## Rh [Fm-3m], B trapped at a vacancy, vacancies in equilibrium, under 1 bar each of B2H6 and H2, if no compound forms
RPBE on rescaled r2SCAN geometries results
remark: not checked against measurements; beyond the dilute limit, so only a formal value
log10 of the boron solubility (atoms per host atom) at 400 °C: -0.5
log10 of the boron solubility (atoms per host atom) at 800 °C: 2.1

## Al [Fm-3m, #225], B_i, p(B2H6) = p(H2) = 1 bar, assuming no compound formation
RPBE on rescaled r2SCAN geometries results
remark: the same calculation in r2SCAN missed its lab check on heats of solution; beyond the dilute limit, so only a formal value
log10 of the boron solubility (atoms per host atom) at 800 °C: -1.4

## WSi2 [I4/mmm, #139], B_i, p(B2H6) = p(H2) = 1 bar, assuming no compound formation
DFT-r2SCAN results
remark: not checked against measurements
log10 of the boron solubility (atoms per host atom) at 100 °C: -31.4
log10 of the boron solubility (atoms per host atom) at 400 °C: -15.2
log10 of the boron solubility (atoms per host atom) at 800 °C: -7.6

## RhAl [Pm-3m], interstitial B, under 1 bar each of B2H6 and H2, if no compound forms
PBEsol on rescaled r2SCAN geometries results
remark: not checked against measurements
log10 of the boron solubility (atoms per host atom) at 100 °C: -45.4
log10 of the boron solubility (atoms per host atom) at 400 °C: -22.8
log10 of the boron solubility (atoms per host atom) at 800 °C: -12.3

## Ru [P63/mmc, #194], B_i, p(B2H6) = p(H2) = 1 bar, assuming no compound formation
r2SCAN+rVV10 on rescaled r2SCAN geometries results
remark: the same calculation in r2SCAN missed its lab check on heats of solution; beyond the dilute limit, so only a formal value
log10 of the boron solubility (atoms per host atom) at 400 °C: -1.5
log10 of the boron solubility (atoms per host atom) at 800 °C: 1.0

## CuAl2 [I4/mcm, #140], B_i, p(B2H6) = p(H2) = 1 bar, assuming no compound formation
r2SCAN+rVV10 on rescaled r2SCAN geometries results
remark: not checked against measurements; beyond the dilute limit, so only a formal value
log10 of the boron solubility (atoms per host atom) at 400 °C: -1.6
log10 of the boron solubility (atoms per host atom) at 800 °C: 1.1

## Pt [Fm-3m, #225], vacancy-trapped boron, equilibrated vacancies, P_B2H6 = P_H2 = 1 bar, provided no compound phase forms
r2SCAN+rVV10 on rescaled r2SCAN geometries results
remark: not checked against measurements; run without spin, though r2SCAN would give the crystal moments; beyond the dilute limit, so only a formal value
log10 of the boron solubility (atoms per host atom) at 100 °C: 5.3
log10 of the boron solubility (atoms per host atom) at 400 °C: 5.6
log10 of the boron solubility (atoms per host atom) at 800 °C: 5.9

## Mo [Im-3m, #229], B_i, p(B2H6) = p(H2) = 1 bar, assuming no compound formation
RPBE on rescaled r2SCAN geometries results
remark: the same calculation in r2SCAN missed its lab check on heats of solution; beyond the dilute limit, so only a formal value
log10 of the boron solubility (atoms per host atom) at 800 °C: -1.5